Computed values

At the Boltzmann equation in r2SCAN+U level, monoclinic MgNiO7P2 (C2) shows a r2SCAN+U BTE mode-averaged phonon linewidth normalized by frequency at 300 K of 10.37 %.

At the Boltzmann equation in r2SCAN+U level, monoclinic Li4Ni3O16Sb2Ti3 (C2) (temperature: 300, grain: 50) shows a r2SCAN+U BTE mode-averaged phonon linewidth normalized by frequency at 300 K of 2.45 % and a coherence fraction κ_C/κ_L at 300 K (r2SCAN+U, BTE) of 9.45 %.

At the Boltzmann equation in r2SCAN+U level, monoclinic C4Mn3NaO12 (C2) (temperature: 300) shows a r2SCAN+U BTE mode-averaged phonon linewidth normalized by frequency at 300 K of 8.03 %.

According to Boltzmann equation in r2SCAN+U, ilmenite-type MnNiO3 (R-3) (temperature: 300) has a r2SCAN+U BTE mode-averaged phonon linewidth normalized by frequency at 300 K of 0.79 % and a coherence fraction κ_C/κ_L at 300 K (r2SCAN+U, BTE) of 0.97 %.